GeAsSe in C2/m, #12 by r2SCAN+rVV10 => vibrational free energy (50 K) 30 meV/atom, vibrational free energy (100 K) 25 meV/atom, vibrational free energy (200 K) 4 meV/atom, vibrational free energy (298 K) -28 meV/atom, vibrational free energy (600 K) -170 meV/atom, vibrational free energy (1000 K) -416 meV/atom
La4CuO7 in C2/m, #12 by DFT (r2SCAN) => vibrational free energy (50 K) 49 meV/atom, vibrational free energy (100 K) 47 meV/atom, vibrational free energy (200 K) 35 meV/atom, vibrational free energy (298 K) 13 meV/atom, vibrational free energy (600 K) -92 meV/atom, vibrational free energy (1000 K) -289 meV/atom